Computed values

Within HSE, In3SbS3 (Cm) is found to have a calculated band gap of 0.64 eV.
Within r²SCAN, Mg<sub>2</sub>Pb<sub>2</sub>SnS<sub>5</sub> (R3m, No. 160) (uniaxial strain ∥ [0001]: +2.4%) is found to have a ΔE vs. the undeformed cell of 3.374 meV per atom and an axial stress under uniaxial loading (tensile positive) of 2.024 GPa.
CaGaAlSe<sub>2</sub>S<sub>2</sub> (P2<sub>1</sub>, No. 4) (-1.6% equibiaxial strain in (010)) was studied in r²SCAN+D3(BJ)-ATM, where its volume equals 23.6 Å3/atom.
Within r²SCAN, FeMn<sub>4</sub> (I4/m, No. 87) (at 4 GPa) is found to have a DOS near E<sub>F</sub> (about ±0.4 eV) of 0.849 states/eV per atom and a maximum local spin moment of 2.249 μ_B.
FrCsRhF<sub>5</sub> (Pmmm, No. 47) was studied in rMS-RPBEl, where its volume equals 25.0 Å3/atom.
hexagonal hafnium diboride (+1.5% equibiaxial strain in (10-10)) was studied in PET-MAD-S 1.6 (machine-learned potential) (remark: without LO-TO splitting), where its highest-frequency Γ mode without LO–TO splitting equals 755 cm^-1.
Within rSCAN, Al2ScSn (P4/mmm) is found to have a DOS near E<sub>F</sub> (about ±0.2 eV) of 0.490 states/eV per atom.
Li<sub>7</sub>TaO<sub>6</sub> (R3, No. 146) (under uniaxial strain of +2.4% in the [0001] direction, other dimensions fixed) was studied in GGA-PBEsol, where its ε<sub>s</sub> equals 14.3.
Mg4ZnO5 (R-3m) (+1.6% biaxial strain in the (0001) plane) was studied in r²SCAN, where its volume equals 9.6 Å3/atom.
Ag2HgGeS3Te (Cm) (-1.5% biaxial strain in the (001) plane) was studied in evGW0@r²SCAN, where its calculated band gap equals 0.76 eV.
NbWRuCu (Pmm2) was studied in r²SCAN+SOC, where its DOS near E<sub>F</sub> (about ±0.2 eV) equals 0.734 states/eV per atom and its average band velocity magnitude at E<sub>F</sub> equals 3.542 10⁵ m/s.
Fe<sub>2</sub>CoMn<sub>2</sub>Ni (P4mm, No. 99) (lattice fixed to that of Fe<sub>2</sub>CoPt<sub>2</sub>Ni) was studied in r²SCAN, where its average distance from each atom to its closest neighbor equals 2.573 angstrom and its Mn-site bond length averaged over the 12 nearest neighbours equals 2.676 angstrom.
Within WC, MgCdSeS (P1, No. 1) is found to have an enthalpy of mixing ΔH<sub>mix</sub> from the P1 end members MgCdS<sub>2</sub> and MgCdSe<sub>2</sub> of -2.378 meV per atom.
Y2InO (R-3m) was studied in GGA-PBEsol, where its frequency of the lowest Γ-point optical mode (negative values denote imaginary frequencies) equals 87.76 cm^-1, its ab-plane electron-phonon resistivity at 300 K equals 18.79 μΩ cm, its ρ<sub>ph</sub>(300 K) along c equals 56.84 μΩ cm, its λ<sub>ep</sub> equals 0.311 and its electron mean free path (EMFP) at 300 K equals 8.904 nm.
Within HSE, Au<sub>2</sub>Ga<sub>2</sub>Sn (P-3m1, No. 164) is found to have a DOS near E<sub>F</sub> (about ±0.2 eV) of 0.277 states/eV per atom.
Within PET-OMAD-S (machine-learned potential), SrCaMgAsSb (Cmc2<sub>1</sub>, No. 36) is found to have a volume of 28.7 Å3/atom.